First-principles data

F on O's site in amorphous In-Zn oxide (In:Zn = 1:2), at an O site originally bonded to Zn at 1.95 Å, In at 2.15 Å, In at 2.23 Å, Zn at 2.46 Å, In at 2.48 Å / HSE06 (relaxed in HSE06) (remark: a learned potential made the glass; not checked against measurements; one site in one model) / Fermi level, counted upwards from the conduction band minimum, at which the ion takes two electrons and parts into a neutral O vacancy and a distant ion (charge +1) 1.20 eV
Cl_O in amorphous In-Zn oxide (In:Zn = 1:1), at an O site originally bonded to Zn at 1.95 Å, In at 2.05 Å, In at 2.11 Å / DFT-HSE06 (remark: a learned potential made the glass; not checked against measurements; one site in one model; includes a lasting rearrangement of the glass) / Fermi level, counted upwards from the conduction band minimum, at which the ion takes two electrons and parts into a neutral O vacancy and a distant ion (charge +1) 0.80 eV
F on O's site in amorphous In-Ga-Zn oxide (In:Ga:Zn = 3:1:2), at an O site originally bonded to Ga at 1.95 Å, In at 2.08 Å, In at 2.19 Å, In at 2.27 Å / DFT-HSE06 (remark: a learned potential made the glass; not checked against measurements; one site in one model) / Fermi level, counted upwards from the conduction band minimum, at which the ion takes two electrons and parts into a neutral O vacancy and a distant ion (charge +1) 0.01 eV
a-InGaZnO (In:Ga:Zn = 1:2:1) with one O atom replaced by F, at an O site originally bonded to Ga at 1.84 Å, Ga at 1.87 Å, Zn at 2.33 Å / DFT-r2SCAN (remark: a learned potential made the glass; not checked against measurements; one site in one model) / Fermi level, counted upwards from the conduction band minimum, at which the ion takes two electrons and parts into a neutral O vacancy and a distant ion (charge +1) 0.76 eV
F_O in amorphous In-Ga oxide (In:Ga = 1:5), at an O site originally bonded to Ga at 1.83 Å, Ga at 1.95 Å, Ga at 1.95 Å / HSE06 (relaxed in HSE06) (remark: a learned potential made the glass; not checked against measurements; one site in one model) / Fermi level, counted upwards from the conduction band minimum, at which the ion takes two electrons and parts into a neutral O vacancy and a distant ion (charge +1) 0.74 eV
F on O's site in amorphous In-Zn oxide (In:Zn = 5:1), at an O site originally bonded to Zn at 1.86 Å, Zn at 1.98 Å, In at 2.04 Å / HISS (remark: a learned potential made the glass; not checked against measurements; one site in one model) / Fermi level, counted upwards from the conduction band minimum, at which the ion takes two electrons and parts into a neutral O vacancy and a distant ion (charge +1) 0.02 eV
a-InGaZnO (In:Ga:Zn = 1:1:2) with one O atom replaced by F, at an O site originally bonded to Ga at 1.92 Å, Zn at 1.94 Å, Zn at 2.03 Å, In at 2.20 Å / DFT-r2SCAN (remark: a learned potential made the glass; not checked against measurements; one site in one model) / Fermi level, counted upwards from the conduction band minimum, at which the ion takes two electrons and parts into a neutral O vacancy and a distant ion (charge +1) 0.67 eV
F on O's site in amorphous Ga2O3, at an O site originally bonded to Ga at 1.83 Å, Ga at 1.90 Å, Ga at 1.93 Å / HISS (remark: a learned potential made the glass; not checked against measurements; one site in one model) / Fermi level, counted upwards from the conduction band minimum, at which the ion takes two electrons and parts into a neutral O vacancy and a distant ion (charge +1) -0.63 eV
a-InGaZnO (In:Ga:Zn = 5:1:6) with one O atom replaced by F, at an O site originally bonded to Zn at 1.99 Å, In at 2.05 Å, Zn at 2.12 Å, In at 2.31 Å / DFT-HSE06 (remark: a learned potential made the glass; not checked against measurements; one site in one model) / Fermi level, counted upwards from the conduction band minimum, at which the ion takes two electrons and parts into a neutral O vacancy and a distant ion (charge +1) 0.71 eV
O-site Cl dopant in low-density a-InGaZnO₄ (5.24 g/cc), at an O site originally bonded to Ga at 1.82 Å, Ga at 1.89 Å, Zn at 2.03 Å / DD-PBE0 (remark: a learned potential made the glass; not checked against measurements; one site in one model) / Fermi level, counted upwards from the conduction band minimum, at which the ion takes two electrons and parts into a neutral O vacancy and a distant ion (charge +1) 0.25 eV
a-InGaZnO (In:Ga:Zn = 2:3:1) with one O atom replaced by F, at an O site originally bonded to Ga at 1.88 Å, Ga at 2.02 Å, Zn at 2.12 Å, In at 2.22 Å / DFT-HSE06 (remark: a learned potential made the glass; not checked against measurements; one site in one model; includes a lasting rearrangement of the glass) / Fermi level, counted upwards from the conduction band minimum, at which the ion takes two electrons and parts into a neutral O vacancy and a distant ion (charge +1) 0.76 eV
a-InGaZnO (In:Ga:Zn = 1:3:2) with one O atom replaced by F, at an O site originally bonded to Ga at 1.89 Å, Zn at 1.99 Å, Zn at 1.99 Å, Zn at 2.00 Å / DFT-r2SCAN (remark: a learned potential made the glass; not checked against measurements; one site in one model) / Fermi level, counted upwards from the conduction band minimum, at which the ion takes two electrons and parts into a neutral O vacancy and a distant ion (charge +1) 0.81 eV